First-principles data

Compound, Symmetry, System, Theory, Remark, Result
Ca2Cu2ZnO2S2, I4/mmm, -, DFT-PBEsol, -, reciprocal of the direction-averaged inverse hole effective mass 0.690 m₀; polycrystalline shear modulus in the Voigt-Reuss-Hill approximation 46.17 GPa; Hill Young's modulus EH 119.5 GPa; c11 204.9 GPa; c12 85.13 GPa
In3AuO6, P-1, at 2 GPa, BLYP+D3(BJ), -, reciprocal of the direction-averaged inverse hole effective mass 1.234 m₀
C8H10, P2_1/c, at 1 gigapascals, r2SCAN+D3(BJ), doubtful, reciprocal of the direction-averaged inverse hole effective mass 4.356 m₀
C8H4N2S2, P2_1/c, at 6 gigapascals, r2SCAN+D4, -, reciprocal of the direction-averaged inverse hole effective mass 1.620 m₀
In3GaTe4, -, "isolated sheet, uniaxial ε = +1.5% along the shortest lattice translation", DFT-PBEsol, doubtful, reciprocal of the direction-averaged inverse hole effective mass 4.100 m₀
ScAg3As2O8, C2/m, +0.8% isotropic strain within the (100) plane, v2-sregTM, doubtful, reciprocal of the direction-averaged inverse hole effective mass 3.736 m₀
C8H12N4, P-1, [001] axis strained uniaxially by +2.4%, rVV10, doubtful, reciprocal of the direction-averaged inverse hole effective mass 7.628 m₀
Ba5Sb2OSe, P4/mmm, -, PBEsol+D3(BJ), -, reciprocal of the direction-averaged inverse hole effective mass 0.187 m₀
Gd2Si2O7, C2/m, -, DFT-PBEsol, doubtful, reciprocal of the direction-averaged inverse hole effective mass 1.267 m₀
ScO2, C2/m, -2.4% isotropic strain within the (001) plane, HSE12, doubtful, reciprocal of the direction-averaged inverse hole effective mass 2.187 m₀
CO2, Pbcn, at 3 GPa, DFT (LDA), -, reciprocal of the direction-averaged inverse hole effective mass 2.072 m₀
MgZn4Se4Te, Imm2, -, mBJ, doubtful, reciprocal of the direction-averaged inverse hole effective mass 0.528 m₀
tetragonal CHN, -, -, r2SCAN+D3(BJ), doubtful, reciprocal of the direction-averaged inverse hole effective mass 2.739 m₀
InGa6P7, I-4m2, +2% isotropic strain within the (110) plane, DFT-PBEsol, -, reciprocal of the direction-averaged inverse hole effective mass 0.190 m₀; ΔE vs. the undeformed cell 6.305 meV per atom; direction-averaged in-plane stress σip (positive for tension) 2.466 GPa
Ag3TaSSe3, R3m, -2% biaxial strain in the (11-20) plane, DFT-PBEsol, doubtful: the result may have an error that comes from the set-up or the analysis, reciprocal of the direction-averaged inverse hole effective mass 0.624 m₀
hexagonal GaS, -, [11-20] axis strained uniaxially by +1.5%, r2SCAN+D3(BJ), -, reciprocal of the direction-averaged inverse hole effective mass 0.474 m₀; ΔE vs. the undeformed cell 1.618 meV per atom; uniaxial normal stress (compression negative) 1.700 GPa